## GaZnY (space group Immm)
DFT-r2SCAN results
product of resistivity and electron mean free path along the least favourable axis: 17.9 ×10⁻¹⁶ Ω m²

## Ta$_5$Ge$_3$C (space group P6$_3$/mcm)
DFT-r2SCAN results
product of resistivity and electron mean free path along the least favourable axis: 36.4 ×10⁻¹⁶ Ω m²

## CsReBr6 (space group C2/c)
r²SCAN+rVV10 results
product of resistivity and electron mean free path along the least favourable axis: 314 ×10⁻¹⁶ Ω m²
transport spin polarization: 100 %

## Ga$_2$PdCo (space group P4/mmm)
DFT-r2SCAN results
product of resistivity and electron mean free path along the least favourable axis: 14.1 ×10⁻¹⁶ Ω m²
transport spin polarization: 48 %

## La3CuAg2 (space group P4/mmm)
DFT-r2SCAN results
product of resistivity and electron mean free path along the least favourable axis: 18.0 ×10⁻¹⁶ Ω m²

## In$_8$Pd$_3$Mg$_4$ (space group P$\bar{4}$m2)
DFT-r2SCAN results
product of resistivity and electron mean free path along the least favourable axis: 16.5 ×10⁻¹⁶ Ω m²

## Mg2ZrZn (space group P4mm)
DFT-r2SCAN results
product of resistivity and electron mean free path along the least favourable axis: 37.7 ×10⁻¹⁶ Ω m²

## AgCdMnCl6 (space group P-31c)
r²SCAN+U results
product of resistivity and electron mean free path along the least favourable axis: 113 ×10⁻¹⁶ Ω m²
transport spin polarization: 100 %

## Y$_3$P$_2$Te (space group P$\bar{3}$m1)
DFT-r2SCAN results
product of resistivity and electron mean free path along the least favourable axis: 114 ×10⁻¹⁶ Ω m²

## IrNaKBr$_6$ (space group P312)
r²SCAN+rVV10 results
product of resistivity and electron mean free path along the least favourable axis: 143 ×10⁻¹⁶ Ω m²
transport spin polarization: -100 %

## Y$_2$LaSe$_3$ (space group Immm)
r²SCAN+rVV10 results
product of resistivity and electron mean free path along the least favourable axis: 14.2 ×10⁻¹⁶ Ω m²

## In$_2$Ni$_4$Mg$_3$ (space group P$\bar{3}$m1)
DFT-r2SCAN results
product of resistivity and electron mean free path along the least favourable axis: 12.4 ×10⁻¹⁶ Ω m²